Within r²SCAN+rVV10, a free-standing HfO2 slab (parent phase: polar orthorhombic Pca21, orientation: (001), cation layers: 6) (polar axis c, with 2 × (OH⁻ added on the positive face and H⁺ added on the negative face) per 26 Å² cell, faces named by its polarization as cut) (remark: not checked against measurements; the film left that phase as it relaxed, and what it became depends on the search) is found to have a half the slab's total excess 2D stress along the 5.01 Å lattice vector (tensile positive) of -0.59 N/m, an excess stress per surface transverse to the 5.01 Å cell edge (positive values tensile) of 1.57 N/m and a magnitude of the excess shear force per unit length per face along the 5.01 Å cell edge of 1.06 N/m.